hydroxylated β-Ga$_2$O$_3$(010) (5.8 terminal + 5.8 bridging OH per nm²) with adsorbed HCOOH, adsorbed without dissociation, 0.73/nm² by r2SCAN+rVV10 (remark: partly dissociated, with a bond stretched by over 18%; at best metastable, as a reacted form is lower in r2SCAN+rVV10) => shortest adsorbate–surface O–Ga distance 2.12 angstrom, shortest H-bond length, O-H···O, measured from the adsorbate's H to the acceptor O 1.27 angstrom, maximum change in O–H bond length upon adsorption 0.180 angstrom, maximum change in C–O bond length upon adsorption -0.082 angstrom, maximum change in C–H bond length upon adsorption 0.002 angstrom